DFT results

SrCaSn2O6 [Pmn21], Sb substituting for Ca, 1 in 4 by HSE06 hybrid DFT => calculated max. energy gap near E$_F$ 2.612 eV, calculated HOMO-LUMO gap 0.000 eV
orthorhombic titanium nickel phosphide (Ti$_4$Ni$_2$P$_3$) [Amm2, orthorhombic], (010) slab, 5.4 Å film by HSEsol => density of states within about 0.2 eV of the Fermi energy 0.652 states/eV per atom
monoclinic potassium platinum telluride (K$_2$PtTe$_2$) [C2/m, monoclinic], Cl-for-Te substitution, 1 in 14 by DFT (PBEsol) => calculated HOMO-LUMO gap 0.000 eV
trigonal ordered Cd$_{0.25}$Zn$_{0.75}$S$_{0.5}$Te$_{0.5}$ [P3m1, trigonal], Sb-for-Te substitution (site 1 of 2), 1 in 8 by HSE06 hybrid DFT (remark: doubtful) => calculated max. energy gap near E$_F$ 0.735 eV, total magnetization of the cell 0.000 μB, maximum atom-resolved spin moment 0.000 μB
W3Si5C8 [Pm], Sn substituting for C (site 6 of 8), 1 in 16 by r2SCAN+SOC (remark: doubtful: it includes the strain energy of another functional's geometry) => substitutional energy 3.75 eV
Ti4PdS8 [C2/m], neutral S vacancy (site 2 of 3), 26-atom cell, from the pure elements by r2SCAN meta-GGA => formation energy 2.66 eV
tetragonal Fe-Co compound Fe$_2$Co$_3$ [I4/mmm, tetragonal] by r2SCAN meta-GGA => density of states within about 0.4 eV of the Fermi energy 0.458 states/eV per atom, spin polarization around the Fermi energy -40.26 %, maximum atom-resolved spin moment 3.025 μB
A15 V$_3$Sn [Pm$\bar{3}$n, cubic], Mo-for-vanadium substitution, 8.33% Mo by r2SCAN meta-GGA => lattice parameter a 4.948 Å, average distance from the impurity site to the 14 nearest atoms 2.877 Å, change in cell volume per atom 0.762 %